Formula; Space group; Method; Width of hyperbolic range [eV]; Mean interband ε2 from 800 to 2500 nm
NiLa2CaSr; P4/mmm, #123; r2SCAN; 0.00; 31